First-principles data

LAK on r²SCAN geometries predicts that an O atom (neighbours Ga at 1.81 Å (which has 4 O), Zn at 1.99 Å (3 O), In at 2.11 Å (5 O); 3.18 Å from the defect) at an O vacancy holding one H (charge 0; as H on metal; the missing O was bonded to 1 Ga and 2 Zn; nearest metals Ga at 1.7 Å, Zn at 1.8 Å, Zn at 1.8 Å, In at 3.1 Å and Zn at 3.5 Å) in InGaZnO4 in a low-density amorphous state at 5.24 g/cm³ (remark: not checked against measurements; a learned potential made the glass; it may ionize in a larger cell; this form is never the stable one in HSE06) has a ¹⁷O isotropic hfcc of -63.2 MHz, a ¹⁷O hyperfine principal value (smallest in magnitude) of -54.9 MHz, a ¹⁷O hyperfine tensor eigenvalue of second-largest magnitude of -55.4 MHz and a ¹⁷O hyperfine coupling Azz (largest-magnitude principal value) of -79.4 MHz.